{"formula": "cubic inverse perovskite Sr3GeO", "case": "keeping the Sr3SnO lattice", "xc": "LDA", "remark": "doubtful", "lowest optical phonon at the zone centre (negative if imaginary) [cm⁻¹]": 56.42}
{"formula": "ZrPt3B", "sg": "Pm-3m", "xc": "LDA", "remark": "without LO-TO splitting", "top optical phonon [cm-1]": 510}
{"formula": "YScTe", "sg": "P4/nmm", "xc": "PBEsol", "calculated band gap [eV]": 0.00}
{"formula": "Cd2SiS4", "sg": "I-42m", "case": "+3% strain along [100], no Poisson relaxation", "xc": "LDA", "energy relative to the unstrained cell [meV/atom]": 2.995, "uniaxial stress, positive in tension [GPa]": 1.575}